[ωB97M-V//ωB97X-D3(BJ)] gaseous Mo(tBu)Cl5, name: (tert-butyl)pentachloromolybdenum (remark: the neutral has a lower form): change in the cation's energy on relaxing from the neutral's geometry (the cation is rearranged) = -3.25 eV
[ωB97M-V//ωB97X-D3(BJ)] gaseous RuI2(CO)4, name: tetracarbonyldiiodoruthenium: change in the cation's energy on relaxing from the neutral's geometry (the cation is rearranged) = -0.61 eV, change in the anion's energy on relaxing from the neutral's geometry (the anion is in loosely held pieces) = -0.73 eV